Task: estimate the transition-state theory on rev-vdW-DF2//r²SCAN+rVV10 result for the reaction O-H* + ZrCp(NMe2)3 → O-Zr(C5H5)(NMe2)2* + HNMe2 (first ligand exchange) on amorphous InGaZnO4 with a surface OH density of 6.9 nm⁻² (1.16 nm² cell) (remark: r2SCAN+rVV10 missed its lab check on barriers; a barrierless path may exist; a higher saddle may lie on the way; one patch of a glass that a learned potential made).
Answer: base-10 log of the elementary-step rate constant, in s⁻¹, from the adsorbed initial state at 100 °C -0.6, base-10 log of the elementary-step rate constant, in s⁻¹, from the adsorbed initial state at 200 °C 2.2, base-10 log of the elementary-step rate constant, in s⁻¹, from the adsorbed initial state at 300 °C 4.1 and base-10 log of the elementary-step rate constant, in s⁻¹, from the adsorbed initial state at 400 °C 5.4

Q: What does r²SCAN+rVV10 give for a top Mg atom (originally bonded to 5 O) carrying 2 Cl and 1 THF (the surface has 2 H on its O atoms) on adsorbate-free MgO(100) (1.41 nm² cell) (remark: a state may be metastable)?
A: The Bader charge of the Mg atom is 1.75 e, the Q_Bader(ligands, total) is -1.73 e, the distance the Mg atom is displaced outwards is 1.17 angstrom, the minimum bond length of the Mg atom to the surface is 2.02 angstrom and the number of bonds still linking the Mg atom to the surface is 2.

Task: estimate the RPBE on r²SCAN geometries result for a single interstitial Mo atom in a-TiN (relaxed from the largest voids, mean over sites) (remark: the same calculation in r2SCAN missed its lab check; a learned potential made the glass; the glass settled further at some sites; an estimate, as the glass settled further at some sites; single hops understate the barrier to diffusion).
Answer: solution energy at the transition state of the lowest-barrier hop (bulk Mo reference) 3.05 eV

Task: estimate the r²SCAN result for the V_{C}-Ge_{Si} complex in 4H-SiC (on the hexagonal site of Si and the quasi-cubic site of C, net spin 1 μB at charge +1 and 0 μB at charge 0) (remark: such energies were too low in their lab check).
Answer: E_em^vert (e⁻ capture, initial q = +1) 0.60 eV, Franck-Condon photoionization energy for electron release from charge 0 1.84 eV, vertical emission energy for radiative hole capture at charge state 0 0.76 eV and vertical photoionisation energy for hole release from charge state +1 2.01 eV

Q: What does transition-state theory on r²SCAN+rVV10 give for the reaction Si-F + H2S → Si-SH + HF of one molecule with one Si-F bond in FSG (SiOF) with 7 at.% F (modeled as Si36F8O68) (at one 1.58 Å bond picked as typical, with the attacked Si bonded to F at 1.58, O at 1.60, O at 1.60 and O at 1.62 Å, and the leaving F to 1 Si) (remark: not checked against measurements; the glass is a bond-switching model; may be several orders of magnitude too high; no tunnelling or back reaction)?
A: The log₁₀ k (k in s⁻¹, from the reactant complex, 25 °C) is -24.7 and the log₁₀ of the pseudo-first-order rate constant per bond in s⁻¹, in equilibrium with gas at 1 bar and 25 °C is -24.8.

Q: What does r²SCAN give for the La_{Hf}-Ga_{Hf} complex in HfZrO4 (Pc, no. 7) (polar orthorhombic phase, Hf and Zr in alternate (001) planes, charge -2)?
A: The Bader partial charge q on one oxygen atom lying 3.4 Å from the defect center is -1.32 e, the Bader partial charge q on one oxygen atom lying 3.5 Å from the defect center is -1.30 e, the Bader partial charge q on one oxygen atom lying 3.6 Å from the defect center is -1.32 e, the Bader partial charge q on one oxygen atom lying 3.8 Å from the defect center is -1.33 e, the Bader partial charge q on one hafnium atom lying 4.0 Å from the defect center is 2.65 e and the Bader partial charge q on one oxygen atom lying 4.0 Å from the defect center is -1.32 e.

Task: estimate the r²SCAN result for a single F atom inserted into amorphous Ti37Al27C36 (in one cell, at the highest saddle of the easiest endless path, with nearby atoms Al 1.73, Ti 2.01, Al 2.54 Å away, without zero-point energy) (remark: not checked against measurements; a site's energy may be too low, if the glass itself settled; a cell of the glass isn't fully settled; the settled glass's own saddles weren't calculated, which makes the barrier unsure; a most stable site has a host atom moved to another place, and a lower one may have been missed; for H in metallic glasses such barriers are mostly above the measured ones; a learned potential made the glass).
Answer: diffusion activation energy E_D 1.80 eV

Q: What does a mean-field microkinetic model on rev-vdW-DF2 (worse than guessing on published processes) give for thermal ALD of Rh on Rh(211) from Rh(EtCp)(cod), then HCOOH (doses: 10 Pa for 2 s then 100 Pa for 10 s, with 5 s purges, cod: 1,5-cyclooctadiene) (remark: this model missed its lab check; every site acts as a step edge in the model; the precursor already loosens a ligand as it lands; the model has no sink for the precursor's carbon, so any that stays limits growth; no growth of Rh, with solid C favoured; that may be false, as this functional puts deposition too far uphill)?
A: The net Rh deposition per ALD cycle at 100 °C is 0.00 atoms/nm² and the net Rh deposition per ALD cycle at 200 °C is 0.00 atoms/nm².